With r2SCAN, we obtain for Ta2Nb5Al in I4/mmm an enthalpy of formation of -0.1 eV atom⁻¹.
With r2SCAN, we obtain for Ba3Pd2Ga2 in Immm an enthalpy of formation of -0.6 eV atom⁻¹.
Calculations on LaYGaSi in Amm2 with r2SCAN yield a DOS at the Fermi level of 0.52 per eV per atom.
With r2SCAN, we obtain for NaAgAs2O6 in C2/c a hole effective mass along a direction 12° from [10−1] of 4.6 m_0, a hole effective mass along a direction 27° from [101] of 9.8 m_0 and a b-axis hole mass mh,b of 45 m_0.
With r2SCAN shifted to the HSE06 gap+SOC, we obtain for Tl5IF4 in C2/m a refractive index along the b axis at 589 nm of 2.38, a 589 nm refractive index along an indicatrix axis inclined at 13° to a of 2.53 and an index of refraction at 589 nm for light polarized 15° from the c-axis of 2.71.
With r2SCAN+rVV10, we obtain for KBiPo2 in R-3m a zz component of the K electric-field-gradient tensor in its principal axis system of -0.78 ×10²¹ V/m², an asymmetry parameter of the electric field gradient at K of 0.00, an unsigned quadrupole coupling constant (QCC) of K of 1.14 MHz, a K NQR frequency ν_NQR (highest line) of 0.570 MHz, a zz component of the Bi electric-field-gradient tensor in its principal axis system of 0.67 ×10²¹ V/m² and an asymmetry parameter of the electric field gradient at Bi of 0.00.
With r2SCAN, we obtain for FeCoB2 in Pmn21 a Fe 3d orbital occupancy per atom of 6.7, a centre of gravity of the occupied Fe 3d states with respect to the Fermi energy of -2.95 eV, a Co 3d orbital occupancy per atom of 7.8, a centre of gravity of the occupied Co 3d states with respect to the Fermi energy of -2.46 eV, a B 2p orbital occupancy per atom of 2.7 and a centre of gravity of the occupied B 2p states with respect to the Fermi energy of -5.76 eV.
With r2SCAN+rVV10, we obtain for Ba2GeN in Pnma a calculated band gap of 0.0 eV.
Calculations on Zr5Ga3S in P63/mcm with r2SCAN yield a reflectance at 450 nm of 45 %, a reflectance at 550 nm of 49 %, a reflectance at 633 nm of 51 % and a reflectance at 650 nm of 51 %.
With r2SCAN, we obtain for ordered Cs0.5Na0.5OsO4 in P-3m1 a calculated band gap of 0.2 eV.
Calculations on KAu2SbS4 in I222 with r2SCAN+rVV10 yield a b-axis hole mass mh,b of 0.39 m_0, a mh* along c of 0.65 m_0 and a m*h,a of 1.8 m_0.
Calculations on Cs in Cmcm with r2SCAN yield a ⟨q_Bader⟩(Cs) of 0.00 e.
With r2SCAN+SOC, we obtain for CdS2O3·2H2O in P21/c a SOC-induced valence-band spin splitting of 0.00 meV, a valence-band spin-splitting coefficient α of 0.00 eV Å, a conduction band spin-splitting energy of 0.00 meV and a spin-splitting coefficient α for conduction electrons of 0.00 eV Å.
Calculations on PbTe3 in P4/nmm with r2SCAN+rVV10 yield an elastic stiffness constant C11 of 67.6 GPa, an elastic stiffness constant C12 of 49.7 GPa, an elastic stiffness constant C13 of 35.4 GPa, an elastic stiffness constant C33 of 63.6 GPa, an elastic stiffness constant C44 of 2.7 GPa and an elastic stiffness constant C66 of 49.6 GPa.
With r2SCAN+rVV10, we obtain for Y8ZnP3Te4 in R-3m a perceptual lightness L* of 58, an a* of -2, a b* (CIELAB color) of -8 and a chroma C* of 8.
Calculations on NiRu3As6P2 in P2/m with HSE06 yield a calculated band gap of 0.0 eV.